Compound	Case	Functional	Remark	Result
polar orthorhombic (Pca21) Hf0.5Zr0.5O2 with S on 3.12% of the anion sites	unstressed, one Hf16Zr16O62S2 SQS, uniform polarization inversion, SA-type oxygen displacement across the cation planes, Pbcm structure on the path	r2SCAN+rVV10	-	volume per cation site (at the transition state) 33.46 Å³; calculated band gap (at the transition state) 3.1 eV
wurtzite AlN doped with 4.17% B on the cation sites	0% biaxially strained (0001) film, disorder represented by a single Al46B2N48 SQS, concerted polarization flip through the flat-layered hexagonal structure	LDA	the same calculation in r2SCAN+rVV10 missed its lab check; real films switch at far lower fields	intrinsic coercive field from the path's steepest slope (forward) 36.5 MV/cm; intrinsic coercive field from the path's steepest slope (backward) 36.5 MV/cm